Computed values

Compound	Space group	System	Theory	Remark	Result
amorphous In-Zn oxide (In:Zn = 1:2)	-	In atom (bonded to 6 O at 2.11 to 2.40 Å), defect-free, quenched sample 4	LAK on r2SCAN geometries	such values missed their lab check, which had only other elements; a learned potential made the glass	¹¹⁵In quadrupolar coupling constant C_Q -188 MHz
HfZrO4	Pc	La on Zr's site next to a vacancy of O, polar orthorhombic phase, Hf and Zr in alternate (001) planes, charge 0, spin 1/2, on the O site with 1 Hf and 2 Zr at a mean 2.11 Å, about C1 symmetry, nucleus: Zr with 6 O at 2.02 to 2.24 Å, 3.58 Å from the atom with the most spin	PBEsol on HSE06 geometries	-	quadrupolar coupling constant of ⁹¹Zr -30.6 MHz; net unpaired spin inside the atomic Voronoi polyhedron 0.189 electrons